Calculated properties

AlBr2Cl(a) → AlBr2(a) + Cl(a) on the Al-terminated (110) face of Al3Ti by rev-vdW-DF2 => Al-Cl distance in the transition state (breaking bond) 3.10 Å, magnitude of the transition state's imaginary frequency (rigid slab) 69 cm-1, net Bader charge on the adsorbate in the transition state -1.48 e, zero-point correction to the forward barrier -0.01 eV
the reaction Al(CH3)2Cl2* → Al(CH3)2Cl* + Cl* on Al/Ni-terminated NiAl(110) by rev-vdW-DF2 => Al-Cl distance in the transition state (breaking bond) 2.47 Å, magnitude of the transition state's imaginary frequency (rigid slab) 64 cm-1, net Bader charge on the adsorbate in the transition state -0.91 e, zero-point correction to the forward barrier -0.01 eV
AlCl3(ads) → AlCl2(ads) + Cl(ads) on the Rh(111) surface by rev-vdW-DF2 => Al-Cl distance in the transition state (breaking bond) 2.50 Å, magnitude of the transition state's imaginary frequency (rigid slab) 69 cm-1, net Bader charge on the adsorbate in the transition state 0.22 e, zero-point correction to the forward barrier -0.01 eV
Al(CH3)Cl(ads) → Al(CH3)(ads) + Cl(ads) on the W(110) surface by rev-vdW-DF2 => Al-Cl distance in the transition state (breaking bond) 3.41 Å, magnitude of the transition state's imaginary frequency (rigid slab) 47 cm-1, net Bader charge on the adsorbate in the transition state 0.07 e, zero-point correction to the forward barrier -0.01 eV